According to r²SCAN, Mg2PdIn intermetallic (P4/mmm, tetragonal) (remark: doubtful: the cell and its end members may not have kept one structure) has a mixing enthalpy with respect to Pm-3m Pd3In and Pm-3m Mg3In of -176.7 meV atom⁻¹.